First-principles data

compound, symmetry, case, theory, magnetization M [μB per atom]
Co3NiCu2, P4mm, +1% biaxial strain in the (001) plane, DFT-LDA, 0.87
rhombohedral KRuBi₂O₆, R3, under biaxial strain of -2.4% in the (0001) plane, DFT-LDA, 0.05
trigonal VHf₃S₄Te₄, P3m1, -, TPSS, 0.10
TiAu3, Pm-3m, -, HISS, 0.62